Simulation summary

1. cassiterite (tin(IV) oxide), neutral Va(Sn) center, calculated in a cell of 24 atoms: GGA-PBEsol mean radial displacement of the defect's first coordination shell (positive outward) 0.087 Å, largest displacement of a host atom 0.101 Å
2. ordered W0.5Mo0.5SSe [P-6m2], neutral Va(Se) center, calculated in a cell of 24 atoms: PBE+D3(BJ) mean radial displacement of the defect's first coordination shell (positive outward) -0.050 Å, largest displacement of a host atom 0.064 Å
3. Nb6CN2 [P-3m1], neutral Va(N) center, calculated in a cell of 36 atoms: GGA-PBEsol mean radial displacement of the defect's first coordination shell (positive outward) 0.023 Å, largest displacement of a host atom 0.027 Å
4. intermetallic Ta2AgAl5 [P4/mmm], neutral Ta(Al) center (next to 8 Al and 4 Ta), calculated in a cell of 32 atoms: r²SCAN mean radial displacement of the defect's first coordination shell (positive outward) 0.024 Å, largest displacement of a host atom 0.075 Å